We ran HSE06 on monoclinic GeB$_{2}$As$_{4}$O$_{11}$ (space group C2) and found that its heat of formation is -1.6 eV atom⁻¹.
When triclinic Zr$_{6}$MnFeCo$_{9}$ZnSn$_{6}$ (space group P1) is calculated with r2SCAN (remark: the magnetic order is undecided), the maximum local magnetic moment is 3.92 Bohr magnetons, the magnetic polarization J is 0.01 T, the absolute value of the spin polarization at E$_{F}$ is 2 % and the energy by which FM order is favored over the best competing order is -19 meV per magnetic atom.
We ran r2SCAN on the orthorhombic LaIr$_{2}$B$_{2}$(110) surface (space group Fddd) and found that its surface energy per unit area is 1.5 J m⁻².
We ran PBEsol on hexagonal NbW$_{2}$C$_{3}$ (space group P$\bar{6}$m2) and found that its V/N is 10 Å³/atom.
When cubic Ta$_{2}$WRu (space group Fm$\bar{3}$m) is calculated with r2SCAN, the imaginary part of the interband dielectric function averaged over 800–2500 nm is 40.2, the average 700–1350 nm optical absorption per particle volume for a small spherical nanoparticle in water is 2.5 μm² per μm³ and the average 400–700 nm optical absorption per particle volume for a small spherical nanoparticle in water is 8.1 μm² per μm³.
We ran the Bethe-Salpeter equation (on r2SCAN's bands) on HfTi2SnO7 (space group Cm) (gap: G0W0) and found that its BSE binding energy of the lowest singlet exciton is 0.469 eV, its energy spacing from the lowest singlet (S$_{1}$) to the first bright excitonic state is 221 meV, its splitting between the lowest singlet and the first non-dark singlet is 221 meV, its total oscillator strength per unit volume of the lowest-energy bright exciton is 0.19 per nm³, its f$_{osc}$ (first bright exciton, optimal polarization) is 0.6 per nm³ and its exciton singlet–triplet splitting is 10.6 meV.
We ran r2SCAN on Ca4Mn4Sn3Sb (space group P4mm) and found that its maximum local magnetic moment is 4.10 Bohr magnetons, its magnetic polarization J is 0.00 T, its absolute value of the spin polarization at E$_{F}$ is 0.00 % and its energy by which FM order is favored over the best competing order is -146 meV per magnetic atom.
When tetragonal GaSn$_{2}$Bi (space group I$\bar{4}$2d) is calculated with r2SCAN+rVV10, for the best-conducting or the mean polarisation (remark: above a zero of ε1 at 0.27 eV that is too damped to count), the lowest plasmon energy (best-conducting or mean polarization) is 12.93 eV.